DFT results

hybrid DFT (HSE06) gives a (110)-oriented orthorhombic CuPtFe surface in Imm2, #44 (d_slab = 8.6 Å) (remark: doubtful) a work function of 4.79 eV.